Computed values

Compound; Space group; Method; Magnetic moment per atom [μB/atom]
La6Ru3I2; No. 164; GGA-PBEsol; 0.0